Simulation summary

According to rev-vdW-DF2, TiPdGe (P4/nmm) has an average DOS within approximately ±0.2 eV of the Fermi level of 0.822 states/eV per atom.